- Cu(110) slab, initially bare, with H surface coverage of 16.7 atoms per square nanometre, reaction H(g) → H(surface), simulation cell with a 0.72 nm² cross-section parallel to the surface: r2SCAN+rVV10 (remark: this method missed its lab check; a rebuilt layer, which a real surface needn't reach) coverage-averaged reaction energy, 0 → this coverage -2.55 eV
- Si(110):H, one H on each top Si atom, after substituting Cl for 0.8 H per nm², reaction H(surface) + 1/2 Cl2(g) → Cl(surface) + 1/2 H2(g), simulation cell with a 1.25 nm² cross-section parallel to the surface: RPBE//r2SCAN+rVV10 (remark: r2SCAN+rVV10 missed its lab check on metals) coverage-averaged reaction energy, 0 → this coverage -1.46 eV
- hydroxylated monoclinic HfO2 (001) slab, 7.6 bridging OH per nm², 1.9 OH per nm² replaced by F, reaction OH(surface) + 1/2 F2(g) → F(surface) + 1/2 O2(g) + 1/2 H2(g), simulation cell with a 1.05 nm² cross-section parallel to the surface: rev-vdW-DF2//r2SCAN+rVV10 (remark: not checked against measurements) coverage-averaged reaction energy, 0 → this coverage -0.72 eV
- initially bare Al(100), after adsorbing 3.1 H per nm², reaction 1/2 H2(g) → H(surface), 1.27 nm² cell: r2SCAN+rVV10 (remark: this method missed its lab check) coverage-averaged reaction energy, 0 → this coverage -0.02 eV, average ΔE of reaction over the coverage range from 0.8 per nm² to the present coverage -0.04 eV